Calculated properties

We ran r²SCAN on CuCr5Se8 (space group F-43m, No. 216) ((001) in-plane biaxial strain of -2.4%) and found that its DOS within ~0.4 eV of EF is 0.257 states/eV per atom, its spin polarization around the Fermi energy is 88.74 %, its max. atomic spin moment ms is 3.540 μ_B, its strain energy per atom is 5.655 meV per atom and its average in-plane stress (tensile positive) is -2.103 GPa.
When CeRu2As2 (space group I4/mmm, No. 139) is calculated with OFR2, the ΔHf is -0.73 eV/atom.